amorphous SiO2 with 4.1 OH/nm², band of the antisymmetric Si-O stretch of O bonded to two Si (one mode per cell) at the reacting site after the step O-H* + SiCl4 → O-SiCl3* + HCl, 1.5 nm² cell by r2SCAN+rVV10 (remark: not checked against measurements; one small patch, and a learned potential made the glass; the product may have lower forms) → absolute IR intensity A per cell (E-field perpendicular to the surface) 210 km/mol
non-crystalline Si3N4 with 4.3 surface NH2 and 4.3 surface NH per square nanometer, reaction [C2H2N3]* + HfCp(NMe2)3 → NMe2* + [C2H2N3]Hf(C5H5)(NMe2)2 (HfCp(NMe2)3 = (cyclopentadienyl)tris(dimethylamido)hafnium) at a full inhibitor layer of 1,2,4-triazole (bound by triazole + NH2* → C2H2N3* + NH3; 3.4 per nm²), less one molecule per cell,, 1.16 nm² cell, gas at 10 Pa by transition-state theory on HSE06-D3(BJ)//r2SCAN+rVV10 (remark: not checked against measurements; a lower path may exist; its edge-sharing tetrahedra may be unusually reactive; one patch of a glass that a learned potential made; the slab has a lower form; with estimated vibrations) → log10(r_net / s⁻¹) per site at 150 °C, competing reactions neglected -21.5, log10(r_net / s⁻¹) per site at 250 °C, competing reactions neglected -18.4, log10(r_net / s⁻¹) per site at 350 °C, competing reactions neglected -16.4
Al2O3 (R-3c), corundum-type structure, in tension along [0001], other stresses relaxed by r2SCAN meta-GGA (remark: past the first instability in r2SCAN) → volume strain εV in tension at ε = 15% 11.4 %, volume strain εV in tension at ε = 17.5% 13.8 %, volume strain εV in tension at ε = 20% 16.6 %, volume strain εV in tension at ε = 21.2% 18.0 %, volume strain εV in tension at ε = 22.5% 20.0 %
diamond-cubic Ge (Fd-3m), Cr on Ge's site, net spin 3 μB at charge -1 and 4 μB at charge -2 by HSE06 hybrid DFT (remark: the carrier changes its orbital on the way; this level is far from its measurements; such barriers missed their lab check, and real ones can be far lower) → ΔEb for electron capture, q = -1 (classical, from potential energy curves along the configuration coordinate) 0.01 eV, Marcus barrier for electron capture in charge state -1 0.01 eV, Marcus barrier for hole capture in charge state -2 1.03 eV
Sc-doped tetragonal (P42/nmc) HfO2 with Sc on 12.5% of cation sites and compensating vacancies on 3.12% of O sites, stress-free, one quasi-random Hf28Sc4O62 cell by r2SCAN+rVV10 (remark: the tetragonal cell is distorted, and is tetragonal only on average) → average transverse effective charge Z*T of Sc 3.89 e, average transverse effective charge Z*T of Hf 5.20 e, average transverse effective charge Z*T of O -2.60 e
a-SiCN:H with 21 at.% H (modeled as Si46N32C26H28), reaction Si-N + NH3 → Si-NH2 + H-N of one molecule with one Si-N bond, at one 1.81 Å bond picked as typical, with the attacked Si bonded to 3 N and 1 C, and the leaving N to 3 Si at angles of 113° and 121° to the bond by rev-vdW-DF2 on r2SCAN+rVV10 geometries (remark: not checked against measurements; the glass is a bond-switching model; this glass's gap and easiest reactions may be those of defects) → initial-state energy (molecule next to the bond) referenced to the free gas and the bare glass 0.40 eV
otherwise H-saturated 4H-SiC(0001), reaction BH2* → BH* + H* (decomposition of an adsorbed fragment; the group's H moves to a surface Si atom that is two bonds from its site) at two neighbouring top atoms (Si-BH2 and bare Si), 0.98 nm² cell by transition-state theory on ωB97M-V//r2SCAN+rVV10 (remark: r2SCAN+rVV10 missed its lab check on barriers) → log10 of the rate coefficient for crossing the barrier, in s⁻¹, at 1100 °C 10.2, log10 of the rate coefficient for crossing the barrier, in s⁻¹, at 1350 °C 10.5, log10 of the rate coefficient for crossing the barrier, in s⁻¹, at 1600 °C 10.8
vapor-phase PH(OH) splitting into neutral PH and OH fragments by r2SCAN-D4//ωB97X-D3(BJ) (remark: not checked against measurements) → bond dissociation energy at 0 K 3.72 eV